Computed values

Formula	Space group	System	observed	Method	Remark	Computed energy gap [eV]
Ba2SnTe3	C2/c	(001) surface, 13.6 Å film	-	WC	-	1.73
tetragonal SnCo₈	I4/mmm	(101) face, 9.7 Å film	-	HSE	-	0.00
tetragonal Rh₅HfY₄	P4/mmm	(110) face, 4.7 Å film	-	r²SCAN	-	0.00
triclinic Hg₂Ag₃CuSi₂S₈	P1	-	-	r2SCANh	-	1.47
hexagonal Mo₂TaCN₂	P6̄m2	(112̄0) face, 5.8 Å film	-	HISS	-	0.00
trigonal Zn₆Cd₆S₉TeSe₂	P31m	-	-	GGA-PBEsol	-	0.93
tetragonal In₃Ni	P4₂/mnm	(100) face, 6.8 Å film	-	HSEsol	-	0.00
tetragonal AlSc₃As₄S₁₆	I4̄	-	-	LDA	-	0.94
Gd2S3-type Y2O3	Pnma	-	Y2O3 (Ia-3): band gap 5.8 eV	HSE	-	4.32
rhombohedral AgMgCl₃	R3̄	-	-	HSE	-	4.55
Pb3CdTe4	Cmmm	-	-	r²SCAN	doubtful: so small a gap may close between the k-points	0.02
monoclinic SnPbSe₂	P2₁/m	-	-	HSE	-	0.92
rhombohedral Al₇Ag₂LaCa₂	R3̄m	-	-	r²SCAN	-	0.00
cubic BiHgBaRb	F4̄3m	(110) face, 11.9 Å film	-	HSE03	-	0.96
Zr2PdAl2	P4/mbm	(100) surface, 16.2 Å film	-	r²SCAN	-	0.00
rhombohedral ZrHf₂N₂	R3m	(112̄0) face, 6.4 Å film	-	HSE	-	0.00